First-principles data

When an In atom (bonded to 6 O; 3.94 Å from the defect) at interstitial H (charge -1; as H on metal; nearest metals Zn at 1.7 Å, In at 2.1 Å, Ga at 2.2 Å, In at 3.2 Å and In at 3.7 Å) in In-Ga-Zn oxide (amorphous, 4:1:1 metal atomic ratio) is calculated with HSE06 on r2SCAN geometries (remark: such values missed their lab check, which had only other elements; a learned potential made the glass; usually not the lowest form at this charge; includes a lasting rearrangement of the glass), the indium-115 quadrupolar coupling C_Q is 95 MHz.
When the reaction O-H* + Ta(NMe2)5 → O-Ta(NMe2)4* + HNMe2 (Ta(NMe2)5 = pentakis(dimethylamido)tantalum) at a full inhibitor layer of acetic acid (bound by AcOH + OH* → C2H3O2* + H2O; 0.7 per nm²) on methylated amorphous SiO₂ with 2.8 × 10¹⁴ Si-CH₃/cm² and 1.4 × 10¹⁴ OH/cm² (SiOCH model) (1.45 nm² periodic slab model) is calculated with r2SCAN+rVV10 (remark: one patch of a glass that a learned potential made; the slab may have a lower form), the net Bader charge of the reacting O atom at the TS is -1.54 e, the net Bader charge of the reacting H atom at the TS is 0.58 e, the net Bader charge of the reacting Ta atom at the TS is 2.65 e and the net Bader charge of the reacting N atom at the TS is -1.22 e.